crystal; space group; case; theory; remark; result
α-quartz silica; P3221; gallium incorporated on the silicon sublattice, ground-state structure at each charge state q; HSE06; not checked against measurements; "change in formation energy at a hydrostatic volume change of -1.5% (charge -1, Fermi level at the valence band top) 30 meV; change in formation energy at a hydrostatic volume change of +1.5% (charge -1, Fermi level at the valence band top) -31 meV; change in formation energy at -2% biaxial strain in the (001) plane (charge -1, Fermi level at the valence band top) 87 meV; change in formation energy at +2% biaxial strain in the (001) plane (charge -1, Fermi level at the valence band top) -97 meV; change in formation energy at -1% strain under uniaxial stress along [100] in the most favourable orientation (charge -1, Fermi level at the valence band top) 3 meV; change in formation energy at +1% strain under uniaxial stress along [100] in the most favourable orientation (charge -1, Fermi level at the valence band top) -43 meV"
bare Co(0001); -; "reaction [C2H3O2]* + MoO2Cl2 → Cl* + [C2H3O2]MoO2Cl* at a full inhibitor layer of acetic acid (bound by AcOH → C2H3O2* + ½ H2; 6.8 per nm²), 1.47 nm² cell, gas at 10 Pa"; transition-state theory on optB88-vdW//r²SCAN+rVV10; "not checked against measurements; no saddle was found; the adsorbed precursor is ionized, so this holds only at about one per cell; the products lie above the transition state; with estimated vibrations"; log10 of the forward rate per site in s⁻¹, ignoring the reverse reaction (400 °C) 1.4
tungsten; Im-3m; Cu solute substituting for W at the edge dislocation with Burgers vector 1/2⟨111⟩, slip vector 1/2⟨111⟩ on (110), line sense along ⟨112⟩, one defect per 7.7 Å of dislocation length; PBEsol; -; "distance from Cu to its nearest atom (at the core) 2.45 Å; Löwdin charge of Cu (at the core) 0.66 e; distance of its best site from the core's centre 1.0 Å; excess Voronoi volume of its best site in the clean core -2.8 %"
Si(001) surface covered with SiO2; -; Si dangling bond (backed by three Si, a model of the Pb1 centre) near the interface, 0.6 Å into the Si from interface 2, total charge 0, reaction: Si-H + NH3 → Si-NH2 + H2; r²SCAN+rVV10 + transition-state theory with a kT/h prefactor; "one path at one site in one model; an end point may not be fully relaxed; more than one step, with one saddle converged; not checked against measurements"; "log10 of the zero-point-corrected reverse rate per second (at 125 °C) -6.4; log10 of the zero-point-corrected reverse rate per second (at 400 °C) 1.7"
F at the (11-21)[1-100] symmetric tilt grain boundary in hcp Ru; -; substituting on the most compressed Ru site, one solute atom per 0.84 nm²; r2SCAN; this method missed its lab check; segregation energy from a substitutional site in bulk Ru (negative if bound) -0.35 eV
an extra Mo atom in amorphous Zr2Al2O7; -; charge +3, Fermi level at mid-gap, mean over cells' lowest sites; r²SCAN+rVV10 on r²SCAN geometries; "not checked against measurements; a learned potential made the glass"; "solution energy (against bulk Mo) 0.61 eV; solution energy (against a free Mo atom) -5.37 eV"
fluorine-terminated silicon (100) in the 2×1 reconstruction (one F at each end of every dimer); -; one impact of a neutral 15 eV Ar atom, incident along the normal, on a line that passes 1.31 Å from Si 2.5 Å below the top and 0.63 Å from Si 3.9 Å below the top, slab at 0 K, depths below the host's highest atom, negative above it; r²SCAN molecular dynamics; one trajectory, not a mean; distance from the projectile to its nearest atom (at 265.6 fs) 3.38 Å
HfO2:Sr (3.12 cat%) in the monoclinic P21/c phase with compensating V_O on 1.56% of sites; -; coherent with the (001) plane of the polar phase at +1% biaxial strain, in its own most stable orientation, one SQS supercell (Hf31SrO63); LDA; not checked against measurements; energy relative to the polar Pca21 film -36.2 meV per formula unit
isolated neutral Rh–Ir atom pair; -; lowest-energy electronic solution found, classical scattering integral over the repulsive part of the pair potential, energy as E_CM; scalar-relativistic ωB97M-V; not checked against measurements; "momentum-transfer cross section (at 100 eV) 4.90 Å²; momentum-transfer cross section (at 300 eV) 3.34 Å²; momentum-transfer cross section (at 1000 eV) 2.01 Å²; momentum-transfer cross section (at 3000 eV) 1.14 Å²"
gas-phase dissociative electron attachment e⁻ + HfMe(OMe) → HfMe + OCH3⁻; -; -; r²SCAN-D4//ωB97X-D3(BJ); not checked against measurements; thermochemical threshold energy at 0 K 3.47 eV
rutile SnO2; P42/mnm; Au on Sn's site, charge +1, no free-carrier scattering, 1e20 defects/cm³, averaged over directions; PBEsol (partly with r²SCAN force constants) + T-matrix and Boltzmann transport; "the same calculation in r2SCAN missed its lab check on dopants that give free carriers; the defect's scattering is probably a little low"; lattice thermal conductivity at 300 K (with only the defect's force-constant change) 33.2 W/(m K)
ruthenium aluminide; Pm-3m; unsupported (110) film with a thickness of 0.63 nm, made, 3-atomic-layer slab, ordered Cl adsorption on the top side at a coverage of 7.9 × 10¹⁴ atoms/cm², conduction along [001] at 300 K; r2SCAN; "not checked against measurements; magnetic here, unlike the bulk, perhaps spuriously; functionals differ widely on its moments; the adsorbed atoms are so close that they probably repel and overlap"; "ballistic conductance per width 7.11 G₀/nm; ballistic conductance per cross-sectional area 0.871 ×10¹⁵ S/m²; ratio to the bulk's ballistic conductance per area 0.687; ratio to the bulk's conductivity (at the same constant relaxation time) 0.575; share of the ballistic conductance in the majority spin channel 51 %; ratio to the clean film's ballistic conductance (along the same crystal direction) 0.850"
decomposition step of surface-bound cyclic CCHCHCHCH to cyclic CCCHCHCH plus adsorbed H on Al/Ni-terminated NiAl(110); -; -; r²SCAN+rVV10//rev-vdW-DF2; not checked against measurements; reaction energy (each species adsorbed separately) 0.00 eV
reaction Mo((CH3)3CN)(N(CH3)2)* → Mo((CH3)3CN)* + N(CH3)2* on Si-terminated hexagonal MoSi2(10-11); -; -; rev-vdW-DF2; this method puts whole depositions too far uphill; reaction energy (each species adsorbed separately) -0.47 eV
wurtzite GaN with 4.17% Ca and 4.17% Ti on the cation sublattice; -; fully relaxed Ga44Ca2Ti2N48 supercell, one special quasi-random structure; HSE06; not checked against measurements; "lattice constant a 3.214 Å; lattice constant c 5.199 Å"
indium nitride; -; fluorine incorporated on the nitrogen sublattice, +2 charge state, 1 × 10²⁰ defects per cm³, at 300 K within the relaxation time approximation, excluding scattering by free carriers; r²SCAN + T-matrix and Boltzmann transport; "this method missed its lab check on dopants that give free carriers; the defect's scattering is probably a little low"; "phonon frequency (below which 50% of the heat is carried) 1.5 THz; phonon mean free path (below which 50% of the heat is carried) 480 nm"
non-crystalline Ga2O3; -; "Ga atom (bonded to 4 O; 3.88 Å from the defect) at interstitial H (charge -1; as H on metal; nearest metals Ga at 1.6 Å, Ga at 2.0 Å, Ga at 2.7 Å, Ga at 2.8 Å and Ga at 3.2 Å)"; LAK on r²SCAN geometries; "such values missed their lab check; a learned potential made the glass; usually not the lowest form at this charge"; quadrupole coupling C_Q of ⁷¹Ga 16.8 MHz
the gas-phase dissociative electron attachment e⁻ + InCpCl2 → InCl2 + Cp⁻; -; -; r²SCAN-D4//ωB97X-D3(BJ); not checked against measurements; thermochemical threshold energy at 0 K 0.36 eV
bare, unpassivated (100) TiN; -; "surface Ti atom (bonded to 5 N, and to C of the adsorbate; 0.1 Å below the adsorbate-free surface's top heavy atom) beside intact adsorbed GaEt3, coverage = 0.86/nm2"; r²SCAN ΔSCF on r²SCAN+rVV10 geometries; its lab check passed, but had no case like this; "core-level Ti 2p3/2 binding-energy shift (relative to the substrate's own line) 0.07 eV; initial-state part of the Ti 2p3/2 shift (relative to the substrate's own line) 0.17 eV; final-state (screening) part of the Ti 2p3/2 shift (relative to the substrate's own line) -0.10 eV"
amorphous In-Zn oxide (In:Zn = 5:1); -; "In atom (neighbours O at 2.10, 2.10, 2.15 and 2.19 Å; H at 1.87 Å; nearest metal Zn at 2.92 Å; 1.87 Å from the defect) at interstitial H (charge -1; as H on metal; nearest metals In at 1.9 Å, In at 2.0 Å, In at 2.2 Å, In at 3.2 Å and Zn at 3.3 Å)"; HSE06 ΔSCF on r²SCAN geometries; "not checked against measurements; a learned potential made the glass; usually not the lowest form at this charge; without the cell's charged background, about 0.2 eV higher per unit of positive charge"; core-level In 3d binding-energy shift (relative to its element's mean in the defect-free film) 0.21 eV
surface reaction SiH2Cl2_ads → SiH2Cl_ads + Cl_ads on single-crystal Mo(321); -; -; RPBE//rev-vdW-DF2; "it probably has a faster way to split; the saddle is mainly another motion than the bond's breaking; further bonds break past the saddle"; "activation barrier from the adsorbed reactant 0.18 eV; energy of the transition state relative to the gas-phase reactant 0.24 eV"
Sn5 cluster adsorbed on clean MgO(100); -; lowest-energy 2D structure, lying flat; r²SCAN+rVV10; the flat form isn't level; "shortest Sn-Sn distance within the cluster 2.70 Å; shortest distance to a surface O atom 2.32 Å; net Bader charge on the cluster -0.25 e; net Hirshfeld spin moment on the cluster 0.0 μB; adhesion energy against the free cluster frozen in this shape (positive if bound) 2.73 eV"
non-crystalline InGaZnO4; -; "Zn atom (bonded to 5 O; to 4 O without the defect; 3.93 Å from the defect) at interstitial H (charge -1; as a hydroxyl; nearest metals Ga at 2.2 Å, Zn at 2.3 Å, Ga at 2.7 Å, Ga at 2.7 Å and In at 3.0 Å)"; r2SCAN; "such values missed their lab check; a learned potential made the glass; metals trap two of the electrons, and in HSE06 such forms are almost never as stable as charge +1"; "quadrupole coupling C_Q of ⁶⁷Zn 27.6 MHz; field-gradient asymmetry η 0.44"
cleavage of nitrogen from surface-bound CH2N, with CH2 and N both staying adsorbed, on Mo3Si(110) terminated by silicon; -; -; rev-vdW-DF2; -; "C-N distance in the transition state (breaking bond) 1.97 Å; magnitude of the transition state's imaginary frequency (rigid slab) 550 cm-1; net Bader charge on the adsorbate in the transition state -1.98 e; zero-point correction to the forward barrier -0.11 eV"